Mg1 Sc1 Zr1 (P4/nmm, #129) was studied in r2SCAN meta-GGA, where its imaginary dielectric function ε$_{2}$ (interband only) at 0.5 eV equals 44, its imaginary dielectric function ε$_{2}$ (interband only) at 0.75 eV equals 56, its imaginary dielectric function ε$_{2}$ (interband only) at 1 eV equals 44, its imaginary dielectric function ε$_{2}$ (interband only) at 1.25 eV equals 36, its imaginary dielectric function ε$_{2}$ (interband only) at 1.5 eV equals 31 and its imaginary dielectric function ε$_{2}$ (interband only) at 2 eV equals 22. Within r2SCAN meta-GGA, Cu3 Pt1 Ti2 (Fddd, #70) is found to have an imaginary dielectric function ε$_{2}$ (interband only) at 3 eV of 18 and an imaginary dielectric function ε$_{2}$ (interband only) at 5 eV of 11. Sb1 Sc3 Te2 (Immm, #71) was studied in r2SCAN+rVV10, where its imaginary dielectric function ε$_{2}$ (interband only) at 3 eV equals 9.0 and its imaginary dielectric function ε$_{2}$ (interband only) at 5 eV equals 7.5. Within r2SCAN meta-GGA, C2 Hf1 Sc2 (R$\bar{3}$m, #166) is found to have an imaginary dielectric function ε$_{2}$ (interband only) at 3 eV of 8.9 and an imaginary dielectric function ε$_{2}$ (interband only) at 5 eV of 7.8. Within r2SCAN meta-GGA, full-Heusler Co$_{2}$MnAl is found to have an imaginary dielectric function ε$_{2}$ (interband only) at 3 eV of 34 and an imaginary dielectric function ε$_{2}$ (interband only) at 5 eV of 6.0. Within r2SCAN meta-GGA, TaCo4Al3 (I4/mmm) is found to have an imaginary dielectric function ε$_{2}$ (interband only) at 0.5 eV of 27, an imaginary dielectric function ε$_{2}$ (interband only) at 0.75 eV of 23, an imaginary dielectric function ε$_{2}$ (interband only) at 1 eV of 19, an imaginary dielectric function ε$_{2}$ (interband only) at 1.25 eV of 19, an imaginary dielectric function ε$_{2}$ (interband only) at 1.5 eV of 21 and an imaginary dielectric function ε$_{2}$ (interband only) at 2 eV of 15. Within r2SCAN meta-GGA, Ag1 Au3 Ba2 Sn4 (P$\bar{4}$m2, #115) is found to have an imaginary dielectric function ε$_{2}$ (interband only) at 0.5 eV of 58, an imaginary dielectric function ε$_{2}$ (interband only) at 0.75 eV of 27, an imaginary dielectric function ε$_{2}$ (interband only) at 1 eV of 20, an imaginary dielectric function ε$_{2}$ (interband only) at 1.25 eV of 20, an imaginary dielectric function ε$_{2}$ (interband only) at 1.5 eV of 18 and an imaginary dielectric function ε$_{2}$ (interband only) at 2 eV of 11. Hf6RhSb2 (P-62m) was studied in r2SCAN meta-GGA, where its imaginary dielectric function ε$_{2}$ (interband only) at 3 eV equals 14 and its imaginary dielectric function ε$_{2}$ (interband only) at 5 eV equals 11.